DFT results

When the (11-20) surface of In2AlAsSb2 (P3m1) (8.8 Å film) is calculated with DFT-r2SCAN (remark: doubtful: it includes the strain energy of another functional's geometry), the surface energy γ is 0.4 J m⁻².
We ran DFT-PBE on the (11-20) surface of AlCuAg2 (P3m1) (8.5 Å film) and found that its vacuum work function is 4.3 eV.
When the Sb_Hg defect in HgCdTe2 (R3m) (1 in 7) is calculated with DFT-PBE (remark: doubtful), the energy of substitution is 1.3 eV.
When the (11-20) surface of Ga2AlPAs2 (P3m1) (8.0 Å film) is calculated with PBE0@PBE, the theoretical min. direct gap is 2.881 eV.